crystal  space group  case  method  remark  top optical phonon [cm-1]
YAsTe  P4/nmm  at 3 GPa  DFT-PBEsol  without LO-TO splitting  209
TiTaRe2  Pmmm  -  DFT-HSE06  without LO-TO splitting  349
TaV3  Fm-3m  -  DFT-HSE06  without LO-TO splitting  232
TiSiO4  I-4  -  MACE-MPA-0 (machine-learned potential)  without LO-TO splitting  964